TASK predicts that an O vacancy with added H near the Si$_{4}$O$_{5}$N$_{2}$/Si(001) interface (within non-crystalline Si$_{4}$O$_{5}$N$_{2}$, 0.6 Å from interface no. 1) (remark: one site in one model; the same calculation in HSE06 missed its lab check) has an E$_{t}$ − E$_{v}$ (+1/0), Si of 0.11 eV and an E$_{t}$ − E$_{v}$ (0/-1), Si of 0.29 eV.
TASK gives V_O near an interface of HfO$_{2}$/SiO$_{2}$/Si(001) (interface 3 (2nd SiO$_{2}$/HfO$_{2}$) + 3.6 Å into a-HfO$_{2}$, site with 3 bonded Hf) (remark: one site in one model; a metastable level in HSE06; the same calculation in HSE06 missed its lab check) an E$_{t}$ − E$_{v}$ (+1/0), Si of 0.41 eV.
HSE06 predicts that B on Si's site with added H near the interface of SiO2 on Si(001) (model 3) (3.5 Å into the Si from interface 1) (remark: one site in one model; this method missed its lab check) has an E$_{t}$ − E$_{v}$ (0/-1), Si of 1.00 eV.
HSE06 gives an O-vacancy–2H complex near the interface of a HfO$_{2}$ overlayer on Si(001) (d = 1.1 Å from interface 1 (upper Si(001)/a-HfO$_{2}$ interface) into amorphous HfO$_{2}$) (remark: one site in one model; a metastable level; this method missed its lab check) an E$_{t}$ − E$_{v}$ (+1/0), Si of 0.16 eV.